First-principles data

According to PBE0-D3(BJ) on r²SCAN+rVV10 geometries, the reaction Si-H + H2 → Si-H + H2 of one molecule with one Si-H bond in amorphous Si₅₂N₅₆H₁₆ (a model of Si-rich SiN:H at 13 at.% H concentration) (mean value for 3 representative bonds) (remark: the same calculation in r2SCAN+rVV10 missed its lab check on reaction energies; the glass is a bond-switching model; an exchange, so it measures only a rearrangement of the glass) has a final-state energy relative to the free reactant molecule and pristine glass (by-product in the gas phase, negative if exoergic) of 0.00 eV.
According to r²SCAN on HSE06 geometries, substitutional Hg on the Hf site in monoclinic hafnia (#14) (charge -1, spin 1/2, about C1 symmetry, nucleus: O with 3 Hf at 2.13 to 2.20 Å and 1 Hg at 2.36 Å, 2.66 Å from the atom with the most spin) has a ¹⁷O quadrupole coupling constant of -2.05 MHz and an atomic spin population (Voronoi partitioning) of 0.089 electrons.
According to r²SCAN+rVV10//rev-vdW-DF2, AlH(CH₃)Cl* → AlH(CH₃)* + Cl* on Al/Cu-terminated θ-CuAl₂(101) (remark: this method puts whole depositions too far uphill) has a ΔE_rxn (species adsorbed separately) of -0.08 eV.
According to HSE06 hybrid DFT, substitutional Si on the Ga site next to substitutional Ca on the Ga site in gallium(III) nitride (charge +1, spin 1/2, about C1 symmetry, nucleus: Ga with 4 N at 1.93 to 1.96 Å, 1.96 Å from the atom with the most spin) (remark: the isotropic part lacks core polarization) has a ⁶⁹Ga A-tensor eigenvalue of least magnitude of -94.7 MHz, a gallium-69 hyperfine parameter along the principal axis of second-strongest coupling of -97.8 MHz and a gallium-69 hyperfine parameter along the principal axis of strongest coupling of -99.9 MHz.